Simulation summary

With r2SCAN with HSE06 band edges, we obtain for the Si(110)/Eu interface a barrier height Φ_Bn of 0.583 eV and a barrier height Φ_Bp of 0.536 eV.